Simulation summary

Calculations on Al diffusion along the Σ5 (310)[001] symmetric tilt grain boundary in fcc Rh with DFT-r2SCAN (remark: this method missed its lab check; may depend on the cell's width) yield an activation enthalpy of diffusion in the [001] direction, including any defect formation enthalpy of 2.14 eV, an activation energy in the easiest direction minus the bulk value of -1.33 eV and a difference between grain-boundary and bulk activation energies plus segregation energy (lowest-barrier direction) of -1.47 eV.

With DFT-PBEsol, we obtain for W diffusion along the Σ5 (001) twist grain boundary in bcc Mo (remark: the same calculation in r2SCAN missed its lab check) an activation enthalpy of diffusion in the [310] direction, including any defect formation enthalpy of 2.64 eV, an activation enthalpy of diffusion in the [-130] direction, including any defect formation enthalpy of 2.64 eV, an activation energy in the easiest direction minus the bulk value of -1.83 eV and a difference between grain-boundary and bulk activation energies plus segregation energy (lowest-barrier direction) of -1.80 eV.